DFT results

compound	symmetry	system	functional	remark	result
SrCaAuN	Cmcm	(110) face, thickness t = 10.8 Å	DFT-LDA	-	theoretical smallest direct gap 0.257 eV
Ca3Cu2Zn2Sb4	P-3m1	-	r²SCAN+D3(BJ)	-	density of states within about 0.4 eV of the Fermi level 0.069 states/eV per atom
BaAg2SiSe2Te2	C2	(100) face, thickness t = 14.7 Å	r²SCAN+rVV10+SOC	doubtful: it includes the strain energy of another functional's geometry	surface energy 0.37 J/m2
Heusler TiCo2Al	Fm-3m	-	PBEsol+DMFT	-	largest lasting moment of a d shell in the paramagnet 0.335 μB; largest instantaneous moment of a d shell 1.582 μB
Fe4Pt	I4/m	Ga dopant on a Pt site, sublattice concentration 1/5	GGA-PBEsol	-	substitution energy -0.20 eV
BaLa2Se3	P-3m1	(10-10) face, thickness t = 11.3 Å	HSE12	-	work function 3.39 eV
W2Ir3Zn	P4/mmm	-	r2SCAN meta-GGA	doubtful	density of states within about 0.4 eV of the Fermi level 0.428 states/eV per atom
MnIn2HfO6	R3	neutral vacant In site (site 2 of 2), supercell of 40 atoms	BLYP	-	net spin moment of the cell 17 μB; largest spin moment on one atom 4.413 μB
CrFe2Al	P4/mmm	(110) face, thickness t = 7.8 Å	GGA-PBEsol	doubtful	theoretical band gap 0.00 eV
KInO2	P63/mmc	(11-20) face, thickness t = 8.3 Å	HSE06 hybrid DFT	-	ionization potential 4.85 eV
Ta14WMo	P4/mmm	neutral vacant Ta site (site 1 of 5), supercell of 32 atoms	HSE06 hybrid DFT	-	density of states within about 0.4 eV of the Fermi level 0.934 states/eV per atom
BaH4O2Br2	C2/c	neutral H vacancy (site 2 of 2), 36-atom cell	PBE0	doubtful	theoretical widest gap near the Fermi level 3.329 eV
Hf3TiCrN4	Cm	-	HSE03	-	theoretical band gap 0.00 eV
Zn3STe2	C222	neutral Zn interstitial, 24-atom cell, from the pure elements	PET-OMat-S (machine-learned potential)	-	formation energy 1.67 eV
V3W	Fm-3m	neutral V-on-W antisite, 32-atom cell, W-rich	HSE06 hybrid DFT	doubtful: it includes the strain energy of another functional's geometry	formation energy 0.21 eV
LaZrPd2	P4/mmm	-	r2SCAN meta-GGA	-	lattice constant a 3.386 Å; lattice constant c 7.509 Å; density 8.546 g/cm³; mean distance to the nearest neighbour 2.937 Å; shortest distance between two atoms 2.816 Å
Sc2AsTe	R-3m	(10-10) face, thickness t = 11.3 Å	r²SCAN+rVV10	-	work function 3.65 eV
BaSr2Zn	P4mm	-	HISS	-	density of states within about 0.4 eV of the Fermi level 0.875 states/eV per atom
Co2Pt	Pnma	(100) face, thickness t = 5.1 Å	PBEsol+SOC	-	magnetic moment 1.37 μB/atom
TaSn2	Fddd	(010) face, thickness t = 9.8 Å	GGA-PBEsol	-	density of states within about 0.2 eV of the Fermi level 0.663 states/eV per atom
ZrV3C4	R-3m	(11-20) face, thickness t = 7.5 Å	r2SCAN meta-GGA	-	mean distance to the nearest neighbour 2.026 Å; distance between the film's outermost nuclei 6.363 Å; shortest distance between two atoms 1.912 Å
Mn2In3	P4/m	-	HSE06 hybrid DFT	not the ground state	density of states within about 0.4 eV of the Fermi level 0.360 states/eV per atom; spin polarisation near the Fermi level -12.45 %; largest spin moment on one atom 4.509 μB
MgRh3In2	P-3m1	-	r2SCAN meta-GGA	-	density of states within about 0.2 eV of the Fermi level 0.239 states/eV per atom
Pd3In2As	Cmc21	(100) face, thickness t = 11.6 Å	GGA-PBEsol	doubtful: the cells may differ in a second way, such as a distortion that only some of them made, so their differences needn't come from the stated change	density of states within about 0.2 eV of the Fermi level 0.537 states/eV per atom